Task: estimate the PET-OMAD-S (machine-learned potential) result for ScY₂AlN₄ [Cmmm, No. 65].
Answer: Hill shear modulus 115.4 GPa, Young's modulus (Voigt–Reuss–Hill average) 283.0 GPa, Poisson's ratio (Hill) 0.227, polycrystalline longitudinal elastic wave velocity vl 7.973 km s⁻¹, transverse acoustic velocity vT in polycrystalline form 4.741 km s⁻¹ and Debye temperature (elastic) 675.8 K

Q: What does PBE give for rock-salt RbH [Fm-3m]?
A: The Hill shear modulus is 8.58 GPa, the Young's modulus (Voigt–Reuss–Hill average) is 20.61 GPa, the second-order elastic constant C11 is 24.36 GPa, the second-order elastic constant C12 is 5.04 GPa and the second-order elastic constant C44 is 7.93 GPa.

Task: estimate the LDA result for SnSi5 [I-4m2].
Answer: Hill shear modulus 55.67 GPa, Young's modulus (Voigt–Reuss–Hill average) 137.1 GPa, second-order elastic constant C11 167.2 GPa, second-order elastic constant C12 32.47 GPa and second-order elastic constant C13 56.59 GPa

As measured, unstrained AlAs (F-43m) has a shear modulus of 44 GPa, a Young's modulus of 116 GPa and a Poisson's ratio of 0.27.
Task: estimate the PBEsol result for zinc-blende AlAs [F4̄3m, No. 216] (-3% uniaxial strain along [110]).
Answer: Hill shear modulus 39.47 GPa, Young's modulus (Voigt–Reuss–Hill average) 101.1 GPa, strain energy Es 7.197 meV per atom, longitudinal stress in uniaxial tension (+) or compression (−) -3.377 GPa and Poisson's ratio (Hill) 0.281